{"formula": "methyl-functionalized amorphous SiO2 (model of SiOCH) with 2.8 Si-CH3/nm² and 1.4 OH/nm²", "case": "reaction O-H* + Si(NCO)4 → O-Si(NCO)3* + HNCO, at a gas pressure of 10 Pa, in a 1.45 nm² simulation cell", "xc": "transition-state theory on rev-vdW-DF2//r2SCAN+rVV10", "remark": "this method missed its lab check on sticking probabilities; one patch of a glass that a learned potential made; the slab may have a lower form", "Arrhenius activation energy for reaction from the adsorbed state (250 °C) [eV]": 1.20, "log10[k(250 °C)/s⁻¹] for the adsorbed precursor state reacting": 1.2, "log10 of the rate constant of the reverse reaction in s⁻¹ at 250 °C": -4.0, "log10 of the reactive sticking coefficient at 250 °C": -12.6}
{"formula": "TiN (100), bare", "case": "reaction [C4H9S]* + Si2Cl6 → Cl* + [C4H9S]Si(SiCl3)Cl2 at a full inhibitor layer of butanethiol (bound by BuSH → C4H9S* + ½ H2; 5.6 per nm²), less one molecule per cell,, at a gas pressure of 10 Pa, in a 1.78 nm² simulation cell", "xc": "transition-state theory on optB88-vdW//r2SCAN+rVV10", "remark": "not checked against measurements; the reference layer relaxed to a lower form; with estimated vibrations", "Arrhenius activation energy for reaction from the adsorbed state (400 °C) [eV]": 2.05, "log10[k(400 °C)/s⁻¹] for the adsorbed precursor state reacting": -3.6, "log10 of the reactive sticking coefficient at 400 °C": -16.9}
{"formula": "pristine W(110)", "case": "reaction [C2H3O2]* + WF6 → F* + [C2H3O2]WF5* at a full inhibitor layer of acetic acid (bound by AcOH → C2H3O2* + ½ H2; 7.4 per nm²), less one molecule per cell,, at a gas pressure of 10 Pa, in a 1.48 nm² simulation cell", "xc": "transition-state theory on r2SCAN+rVV10", "remark": "not checked against measurements; a higher saddle may lie on the way; an unconfirmed saddle; the adsorbed precursor is ionized, so this holds only at about one per cell; with estimated vibrations", "Arrhenius activation energy for reaction from the adsorbed state (400 °C) [eV]": 2.65, "log10 A (s⁻¹), reaction from the adsorbed state, 400 °C": 11.0, "log10[k(400 °C)/s⁻¹] for the adsorbed precursor state reacting": -8.8, "log10 of the forward rate per site in s⁻¹ at 400 °C, ignoring the reverse reaction": -12.9}
{"formula": "pristine Ru(0001)", "case": "reaction NiCp2 → C10H9Ni* + H* (by C-H scission; NiCp2 = bis(cyclopentadienyl)nickel) at a full inhibitor layer of (dimethylamino)trimethylsilane (bound by SiMe3(NMe2) → SiC5H14N* + ½ H2; 1.9 per nm²), at a gas pressure of 10 Pa, in a 1.57 nm² simulation cell", "xc": "transition-state theory on optB88-vdW//r2SCAN+rVV10", "remark": "not checked against measurements; from a constrained structure, not a true saddle; the inhibitors move aside, over an unknown barrier; the top may be a constrained point on the way into the layer; with estimated vibrations", "Arrhenius activation energy for reaction from the adsorbed state (250 °C) [eV]": 0.57, "log10[k(250 °C)/s⁻¹] for the adsorbed precursor state reacting": 6.6, "log10 of the rate constant of the reverse reaction in s⁻¹ at 250 °C": 3.0, "log10 of the reactive sticking coefficient at 250 °C": -5.3}
{"formula": "pristine Cu(111)", "case": "reaction [C4H9S]* + TiI4 → I* + [C4H9S]TiI3 at a full inhibitor layer of butanethiol (bound by BuSH → C4H9S* + ½ H2; 6.1 per nm²), at a gas pressure of 10 Pa, in a 1.48 nm² simulation cell", "xc": "transition-state theory on r2SCAN+rVV10", "remark": "not checked against measurements; a higher saddle may lie on the way; an inhibitor lifts off the surface, over an unknown barrier; from a constrained structure, not a true saddle; includes a rearrangement of the surface; the top may be a constrained point on the way into the layer; with estimated vibrations", "Arrhenius activation energy for reaction from the adsorbed state (400 °C) [eV]": 2.64, "log10 A (s⁻¹), reaction from the adsorbed state, 400 °C": 13.1, "log10[k(400 °C)/s⁻¹] for the adsorbed precursor state reacting": -6.6, "log10 of the rate constant of the reverse reaction in s⁻¹ at 400 °C": -4.8, "log10 of the reactive sticking coefficient at 400 °C": -20.4}
{"formula": "hydroxylated monoclinic HfO2(-111) surface with 2.3 terminal and 2.3 bridging OH groups per nm²", "case": "reaction Mo(CO)6 → MoC6O6* (in which the surface's O-H bond parts), at a gas pressure of 10 Pa, in a 1.31 nm² simulation cell", "xc": "transition-state theory on rev-vdW-DF2//r2SCAN+rVV10", "remark": "this method missed its lab check on sticking probabilities", "Arrhenius activation energy for reaction from the adsorbed state (250 °C) [eV]": 0.56, "log10[k(250 °C)/s⁻¹] for the adsorbed precursor state reacting": 6.4, "log10 of the rate constant of the reverse reaction in s⁻¹ at 250 °C": 7.0, "log10 of the forward rate per site in s⁻¹ at 250 °C, ignoring the reverse reaction": -2.0}